Computed values

With transition-state theory on optB88-vdW//r²SCAN+rVV10, we obtain for the reaction MoCl5 → MoCl4* + Cl* at a full inhibitor layer of trimethoxy(propyl)silane (bound by Si(nPr)(OMe)3 + H* → SiC5H13O2* + CH4O; 2.3 per nm²), less one molecule per cell, on hydroxylated monoclinic ZrO2(-111), with 4.5 bridging OH per nm² (1.33 nm² cell, gas at 10 Pa) (remark: not checked against measurements; from a constrained structure, not a true saddle; in the adsorbed product the ligand only bridges to the surface; no saddle was found; other bonds change too; with estimated vibrations) a lg(r_net / s⁻¹) per site, competing pathways excluded, T = 250 °C of 4.1, a lg(r_net / s⁻¹) per site, competing pathways excluded, T = 400 °C of 4.1 and a lg(r_net / s⁻¹) per site, competing pathways excluded, T = 550 °C of 3.9.
Calculations on tetrakis(dimethylamido)hafnium adsorbed on a full inhibitor layer of FC6H4NH2 (bound by FC6H4NH2 + OH* → C6H5NF* + H2O; 3.3 per nm²) on amorphous HfO₂ with 6.7 OH/nm² (simulation cell cross-section 1.19 nm²) with r²SCAN+rVV10 (remark: not checked against measurements; one patch of a glass that a learned potential made) yield a non-dissociative adsorption energy (negative if bound) of -0.86 eV.
Calculations on the reaction C2H5S2* → C2H4S + SH* at a full inhibitor layer of 1,2-ethanedithiol (bound by ethanedithiol → C2H5S2* + ½ H2; 6.1 per nm²) on bare Cu(111) (1.48 nm² cell) with r²SCAN+rVV10 yield a length of the new H-S bond in the product of 1.36 Å.
With transition-state theory on rev-vdW-DF2//r²SCAN+rVV10, we obtain for the reaction Mo(CO)6 → Mo(CO)5* + CO* at a full inhibitor layer of thiophene (bound by thiophene → C4H3S* + ½ H2; 3.9 per nm²), less one molecule per cell, on clean (100)-oriented TiN surface (10 Pa gas pressure, 1.78 nm² cell) (remark: not checked against measurements; other bonds change too; the inhibitors move aside, over an unknown barrier; with estimated vibrations) a log10(k_−1/s⁻¹) for the reverse step at 250 °C of 4.9.
Calculations on (cyclopentadienyl)indium adsorbed on a full inhibitor layer of butanethiol (bound by BuSH → C4H9S* + ½ H2; 5.9 per nm²) on bare Mo(110) surface (simulation cell cross-section 1.54 nm²) with rev-vdW-DF2//r²SCAN+rVV10 (remark: not checked against measurements) yield a non-dissociative adsorption energy (negative if bound) of -0.25 eV.
Calculations on H2 adsorbed on a full inhibitor layer of 3-hexyne (bound by hexyne → C6H9* + ½ H2; 3.4 per nm²) on bare Co(0001) surface (simulation cell cross-section 1.47 nm²) with rev-vdW-DF2//r²SCAN+rVV10 (remark: r2SCAN+rVV10 missed its lab check on layers' densities and losses) yield a non-dissociative adsorption energy (negative if bound) of -0.06 eV.
With transition-state theory on HSE06-D3(BJ)//r²SCAN+rVV10, we obtain for dicarbonyl(cyclopentadienyl)cobalt adsorbed on a full inhibitor layer of bis(dimethylamino)dimethylsilane (bound by SiMe2(NMe2)2 + H* → SiC4H12N* + C2H7N; 2.1 per nm²), less one molecule per cell, on amorphous SiO2 with 4.1 OH per nm² (1.45 nm² cell, gas at 10 Pa) (remark: not checked against measurements; one patch of a glass that a learned potential made; the reference layer relaxed to a lower form; the slab has a lower form; with estimated vibrations) a log10 θeq of the intact molecule at 250 °C, neglecting reactions of -7.4.
With rev-vdW-DF2//r²SCAN+rVV10, we obtain for the reaction C10H23OSi* + H2 → C10H24OSi + H* at a full inhibitor layer of (dimethylamino)dimethyl(octyl)silane (bound by SiMe2(nOct)(NMe2) + H* → SiC10H23* + C2H7N; 2.7 per nm²) on amorphous Al₂O₃ with 7.2 OH/nm² (simulation cell cross-section 1.11 nm²) (remark: r2SCAN+rVV10 missed its lab check on layers' densities and losses; one patch of a glass that a learned potential made; the slab has a lower form) a reaction energy from the separated reactants to the adsorbed products of 1.54 eV, a ΔE_rxn (separated reactants → separated products) of 2.35 eV and a reaction energy for desorption of the gaseous product of 0.80 eV.
With transition-state theory on optB88-vdW//r²SCAN+rVV10, we obtain for the reaction O-H* + Ru(tmm)(CO)3 → O-Ru(CO)3(tmm·H)* (Ru(tmm)(CO)3 = tricarbonyl(trimethylenemethane)ruthenium) at a full inhibitor layer of pyridine (bound by pyridine → C5H4N* + H*; 2.0 per nm²), less one molecule per cell, on a-MoO₃ surface (4.1 OH nm⁻²) representing the native oxide of molybdenum (10 Pa gas pressure, 1.46 nm² cell) (remark: not checked against measurements; a structure isn't fully relaxed; from a constrained structure, not a true saddle; one patch of a glass that a learned potential made; with estimated vibrations) an Ea(from adsorbed state, 250 °C) in the Arrhenius rate law of 0.67 eV, a log10 of the surface reaction rate constant relative to the adsorbed state, k in s⁻¹, T = 250 °C of 6.7, a log10(k_−1/s⁻¹) for the reverse step at 250 °C of 4.9 and a log10(forward TOF / s⁻¹) at 250 °C, without the back reaction of 1.1.
Calculations on the initial uptake of bis(cyclopentadienyl)dimethylhafnium with no inhibitor on clean Cu(111) vs. amorphous Ta₂O₅ with 4.7 OH/nm² (precursor partial pressure 10 Pa) with transition-state theory on optB88-vdW//r²SCAN+rVV10 (no better than guessing on published processes) (remark: r2SCAN+rVV10 missed its lab check on sticking probabilities; first steps on ideal surfaces, not a film's selectivity; one patch of a glass that a learned potential made; the limits are for a further step that takes 1 s or no time; the slab has a lower form; this approach missed its lab check on selectivity; uptake on Cu(111) may be too high; uptake on Ta2O5 may be too high) yield a minimum log10 ratio of the uptake rate on Cu(111) to that on Ta₂O₅ at 150 °C of -9.4, a minimum log10 ratio of the uptake rate on Cu(111) to that on Ta₂O₅ at 250 °C of -8.5, a minimum log10 ratio of the uptake rate on Cu(111) to that on Ta₂O₅ at 350 °C of -7.8, an upper limit of log10(R_Cu(111)/R_Ta₂O₅) for uptake at 150 °C of -5.5, an upper limit of log10(R_Cu(111)/R_Ta₂O₅) for uptake at 250 °C of -5.6 and an upper limit of log10(R_Cu(111)/R_Ta₂O₅) for uptake at 350 °C of -5.6.
With transition-state theory on rev-vdW-DF2//r²SCAN+rVV10, we obtain for HfCl4 adsorbed on a full inhibitor layer of butanethiol (bound by BuSH → C4H9S* + ½ H2; 5.7 per nm²), less one molecule per cell, on (0001) face of ruthenium with atomic oxygen adsorbed in one of every four hcp hollows (2×2 periodicity) (10 Pa gas pressure, 1.76 nm² cell) (remark: not checked against measurements; the reference layer relaxed to a lower form; with estimated vibrations) a log10 θeq of the intact molecule at 250 °C, neglecting reactions of -10.2.
Calculations on the reaction [C4H9S]* + HfCl4 → Cl* + [C4H9S]HfCl3 at a full inhibitor layer of butanethiol (bound by BuSH → C4H9S* + ½ H2; 5.7 per nm²), less one molecule per cell, on bare Ir(111) surface (10 Pa gas pressure, 1.59 nm² cell) with transition-state theory on rev-vdW-DF2//r²SCAN+rVV10 (remark: not checked against measurements; from a constrained structure, not a true saddle; the top may be a constrained point on the way into the layer; with estimated vibrations) yield an Ea(from adsorbed state, 250 °C) in the Arrhenius rate law of 1.63 eV, a log10 of the surface reaction rate constant relative to the adsorbed state, k in s⁻¹, T = 250 °C of -2.2 and a base-10 logarithm of the reactive sticking coefficient, 250 °C of -14.0.
Calculations on the reaction Si3H8 → SiH(SiH3)2* + H* on bare Si0.5Ge0.5(100), with buckled dimers (p(2×2)) (1.22 nm² cell, gas at 10 Pa) with transition-state theory on rev-vdW-DF2//r²SCAN+rVV10 (remark: this method missed its lab check on sticking probabilities; a lower path may exist; one random arrangement of the alloy) yield a lg(r_net / s⁻¹) per site, competing pathways excluded, T = 150 °C of 2.9, a lg(r_net / s⁻¹) per site, competing pathways excluded, T = 250 °C of 2.1, a lg(r_net / s⁻¹) per site, competing pathways excluded, T = 350 °C of 1.5 and a lg(r_net / s⁻¹) per site, competing pathways excluded, T = 450 °C of 0.3.
Calculations on the reaction Ta(NMe2)5 → Ta(NMe2)4* + NMe2* (Ta(NMe2)5 = pentakis(dimethylamido)tantalum) on bare cubic TaN(100), distorted (10 Pa gas pressure, 1.54 nm² cell) with transition-state theory on optB88-vdW//r²SCAN+rVV10 (remark: r2SCAN+rVV10 missed its lab check on sticking probabilities; a higher saddle may lie on the way; a structure isn't fully relaxed; its electronic state is in doubt; the ideal slab's distortion is peculiar to this cell; the saddle covers only part of the step; the saddle may be that of another motion) yield a log10(k_−1/s⁻¹) for the reverse step at 250 °C of -10.6 and a base-10 logarithm of the reactive sticking coefficient, 250 °C of 0.0.
With transition-state theory on optB88-vdW//r²SCAN+rVV10, we obtain for the reaction [C4H9S]* + Ru(EtCp)2 → EtCp* + [C4H9S]Ru(EtCp) (Ru(EtCp)2 = bis(ethylcyclopentadienyl)ruthenium) at a full inhibitor layer of butanethiol (bound by BuSH + OH* → C4H9S* + H2O; 5.5 per nm²) on hydroxylated wurtzite ZnO(0001) (5.6 bridging OH/nm²) (10 Pa gas pressure, 1.44 nm² cell) (remark: not checked against measurements; from a constrained structure, not a true saddle; the polar slab has an unscreened field; with estimated vibrations) an Ea(from adsorbed state, 250 °C) in the Arrhenius rate law of 8.84 eV, a log10 of the surface reaction rate constant relative to the adsorbed state, k in s⁻¹, T = 250 °C of -71.5 and a base-10 logarithm of the reactive sticking coefficient, 250 °C of -84.5.
With rev-vdW-DF2//r²SCAN+rVV10, we obtain for tetrakis(dimethylamido)hafnium adsorbed on a full inhibitor layer of butylphosphonic acid (bound by BuPO3H2 → PC4H10O3* + H*; 2.8 per nm²) on Co native oxide surface model: wurtzite CoO(0001), 5.7 OH/nm², all bridging (simulation cell cross-section 1.40 nm²) (remark: not checked against measurements; this method nearly closes the oxide's gap) a non-dissociative adsorption energy (negative if bound) of -0.86 eV.
With HSE06-D3(BJ)//r²SCAN+rVV10, we obtain for the reaction aniline → NHPh* + H* (by N-H scission) on H-passivated Ge(100)-2×1 with each dimer atom bonded to one H (simulation cell cross-section 1.28 nm²) (remark: r2SCAN+rVV10 missed its lab check on barriers) an activation energy from the adsorbed state of 1.12 eV and an apparent barrier (transition state vs. separated reactants) of 0.62 eV.
Calculations on the reaction [C5H7O2]* + HfCl4 → Cl* + [C5H7O2]HfCl3* at a full inhibitor layer of acetylacetone (enol) (bound by Hacac → C5H7O2* + ½ H2; 2.7 per nm²) on bare W(110) surface (10 Pa gas pressure, 1.48 nm² cell) with transition-state theory on r²SCAN+rVV10 (remark: not checked against measurements; a higher saddle may lie on the way; an unconfirmed saddle; with estimated vibrations) yield a log10 A (s⁻¹), reaction from the adsorbed state, 250 °C of 11.3.
Calculations on the reaction HfCl4 → HfCl3* + Cl* at a full inhibitor layer of butanethiol (bound by BuSH → C4H9S* + ½ H2; 7.0 per nm²), less one molecule per cell, on bare Rh(111) (0.99 nm² cell, gas at 10 Pa) with transition-state theory on r²SCAN+rVV10 (remark: not checked against measurements; from a constrained structure, not a true saddle; r2SCAN+rVV10's magnetism here may be an artefact; the final products' energy is unknown; the inhibitors move aside, over an unknown barrier; the reference layer relaxed to a lower form; the top may be a constrained point on the way into the layer; with estimated vibrations) yield a lg(r_net / s⁻¹) per site, competing pathways excluded, T = 150 °C of -32.6, a lg(r_net / s⁻¹) per site, competing pathways excluded, T = 250 °C of -26.4 and a lg(r_net / s⁻¹) per site, competing pathways excluded, T = 350 °C of -22.2.
With r²SCAN+rVV10, we obtain for the reaction N-H* + Ru(EtCp)2 → N-Ru(EtCp)* + EtCpH (Ru(EtCp)2 = bis(ethylcyclopentadienyl)ruthenium) at a full inhibitor layer of (3-aminopropyl)triethoxysilane (bound by APTES → SiC9H22NO3* + H*; 1.7 per nm²) on non-crystalline Si₃N₄ with 4.3 surface NH₂ and 4.3 surface NH per square nanometer (simulation cell cross-section 1.16 nm²) (remark: not checked against measurements; an unconfirmed saddle; its edge-sharing tetrahedra may be unusually reactive; one patch of a glass that a learned potential made; the reference layer relaxed to a lower form; the slab has a lower form) an apparent barrier (transition state vs. separated reactants) of 1.95 eV, an activation energy from the adsorbed state of 2.87 eV and a TS energy on the inhibited surface relative to that on the uninhibited surface, each at its best site of 0.34 eV.
Calculations on the reaction RuO4 → RuO3* + O* (with further changes of bonds) on bare CoSi2(111), ending in a Si-Co-Si trilayer (1.10 nm² cell, gas at 10 Pa) with transition-state theory on rev-vdW-DF2//r²SCAN+rVV10 (remark: this method missed its lab check on sticking probabilities; a higher saddle may lie on the way; a structure isn't fully relaxed; other bonds change too) yield a log10(k_−1/s⁻¹) for the reverse step at 250 °C of 2.2 and a base-10 logarithm of the reactive sticking coefficient, 250 °C of 0.0.
With transition-state theory on r²SCAN+rVV10, we obtain for MoCl5 adsorbed on a full inhibitor layer of butanethiol (bound by BuSH + OH* → C4H9S* + H2O; 3.1 per nm²), less one molecule per cell, on amorphous Ta₂O₅ with 4.7 OH/nm² (simulation cell cross-section 1.27 nm²) (remark: not checked against measurements; one patch of a glass that a learned potential made; the slab has a lower form; with estimated vibrations) an activation energy of non-dissociative desorption at 400 °C (Arrhenius) of 1.37 eV, a log10(A_des / s⁻¹) for molecular desorption at 400 °C of 17.4, a log10(k_des/s⁻¹) for molecular desorption at 250 °C of 4.1, a log10(k_des/s⁻¹) for molecular desorption at 400 °C of 7.1 and a log10(k_des/s⁻¹) for molecular desorption at 550 °C of 9.0.
Calculations on the reaction O-H* + Ru(tmm)(CO)3 → O-Ru(CO)3(tmm·H)* (Ru(tmm)(CO)3 = tricarbonyl(trimethylenemethane)ruthenium) at a full inhibitor layer of acetylacetone (enol) (bound by Hacac + OH* → C5H7O2* + H2O; 2.5 per nm²), less one molecule per cell, on disordered RuO2 layer on Ru(0001), with 3.8 OH per nm² (a model of ruthenium's native oxide) (1.57 nm² cell, gas at 10 Pa) with transition-state theory on rev-vdW-DF2//r²SCAN+rVV10 (remark: not checked against measurements; from a constrained structure, not a true saddle; its electronic state is in doubt; one patch of a glass that a learned potential made; the product can fall back, so it assumes a further step that takes 1 s; the true top may be higher; with estimated vibrations) yield a lg(r_net / s⁻¹) per site, competing pathways excluded, T = 150 °C of -10.2, a lg(r_net / s⁻¹) per site, competing pathways excluded, T = 250 °C of -10.9 and a lg(r_net / s⁻¹) per site, competing pathways excluded, T = 350 °C of -11.4.
With RPBE//r²SCAN+rVV10, we obtain for the reaction C2H5O* + H2 → EtOH + H* at a full inhibitor layer of ethanol (bound by EtOH → C2H5O* + H*; 5.1 per nm²) on clean C54-TiSi₂(001) surface (simulation cell cross-section 1.57 nm²) (remark: r2SCAN+rVV10 missed its lab check on layers' densities and losses; the reference surface relaxed to a lower form; the slab has a lower form; the surface rearranged as it relaxed) an activation energy from the adsorbed state of 0.89 eV and an apparent barrier (transition state vs. separated reactants) of 0.93 eV.
With r²SCAN+rVV10, we obtain for tetrakis(dimethylamido)hafnium adsorbed on a full inhibitor layer of butanal (bound by butanal → C4H7O* + ½ H2; 5.4 per nm²) on bare Pt(111) surface (simulation cell cross-section 1.67 nm²) (remark: the reference layer relaxed to a lower form) a nearest-neighbour distance from the molecule's Hf to inhibitor H of 3.37 Å, a z-position of the precursor Hf relative to the top heavy atom of the undisturbed layer of 3.7 Å and a Bader net charge of the adsorbate of 0.02 e.
With transition-state theory on optB88-vdW//r²SCAN+rVV10, we obtain for the reaction O-H* + MoF6 → O-MoF5* + HF (with that O pulled off the surface in the product's settled form) on hydroxylated hexagonal La₂O₃(0001) (10.0 OH/nm²) (10 Pa gas pressure, 1.20 nm² cell) (remark: r2SCAN+rVV10 missed its lab check on sticking probabilities; a higher saddle may lie on the way; an unconfirmed saddle; an upper limit; includes a surface proton's move; the slab has a lower form; the surface has many forms, and lower ones may exist) a lg(r_net / s⁻¹) per site, competing pathways excluded, T = 150 °C of -8.5, a lg(r_net / s⁻¹) per site, competing pathways excluded, T = 250 °C of -4.6, a lg(r_net / s⁻¹) per site, competing pathways excluded, T = 350 °C of -1.9 and a lg(r_net / s⁻¹) per site, competing pathways excluded, T = 450 °C of 0.0.
With optB88-vdW//r²SCAN+rVV10, we obtain for the reaction [C6H6N]* + Ru(EtCp)2 → EtCp* + [C6H6N]Ru(EtCp) (Ru(EtCp)2 = bis(ethylcyclopentadienyl)ruthenium) at a full inhibitor layer of aniline (bound by aniline → C6H6N* + ½ H2; 4.3 per nm²), less one molecule per cell, on clean (110)-oriented NiAl surface (simulation cell cross-section 0.92 nm²) (remark: not checked against measurements) a ΔE_rxn (separated reactants → separated products) of 2.60 eV.
With transition-state theory on r²SCAN+rVV10, we obtain for the reaction O-H* + MoCl5 → O-MoCl4* + HCl at a full inhibitor layer of ethanol (bound by EtOH + OH* → C2H5O* + H2O; 3.4 per nm²) on amorphous WO3 with 4.1 OH per nm² (a model of tungsten's native oxide) (1.46 nm² cell, gas at 10 Pa) (remark: not checked against measurements; a surface atom is drawn up, over an unknown barrier; from a constrained structure, not a true saddle; one patch of a glass that a learned potential made; the products lie above the transition state; with estimated vibrations) an Ea(from adsorbed state, 400 °C) in the Arrhenius rate law of 0.61 eV, a log10 A (s⁻¹), reaction from the adsorbed state, 400 °C of 13.2, a log10 of the surface reaction rate constant relative to the adsorbed state, k in s⁻¹, T = 400 °C of 8.6 and a base-10 logarithm of the reactive sticking coefficient, 400 °C of -2.1.
With r²SCAN+rVV10, we obtain for the reaction N-H* + RuCp2 → N-Ru(C5H5)* + CpH (RuCp2 = bis(cyclopentadienyl)ruthenium) on a-Si₂N₂O (NH₂: 1.7 nm⁻², OH: 3.4 nm⁻², NH: 3.4 nm⁻²) (simulation cell cross-section 1.18 nm²) (remark: its edge-sharing tetrahedra may be unusually reactive; one patch of a glass that a learned potential made; the slab has a lower form) a length of the new Ru-N bond in the product of 1.96 Å.
Calculations on MoOCl4 adsorbed on Si(100)-(2×1), with one NH2 and one H on each dimer, and every NH2 on the same side of the row (1.18 nm² cell) with optB88-vdW//r²SCAN+rVV10 (remark: not checked against measurements; an electron probably moves on adsorption) yield a non-dissociative adsorption energy (negative if bound) of -1.51 eV.
Calculations on the reaction O-H* + HfCp(NMe2)3 → O-Hf(NMe2)3* + CpH (HfCp(NMe2)3 = (cyclopentadienyl)tris(dimethylamido)hafnium) on 4H-SiC(0001) slab with every top-layer silicon atom terminated by one OH group (10 Pa gas pressure, 0.98 nm² cell) with transition-state theory on HSE06-D3(BJ)//r²SCAN+rVV10 (remark: r2SCAN+rVV10 missed its lab check on sticking probabilities; on the hexagonally stacked one of this polytype's two terraces; the saddle may be that of another motion; with estimated vibrations) yield a log10 of the surface reaction rate constant relative to the adsorbed state, k in s⁻¹, T = 250 °C of -8.5.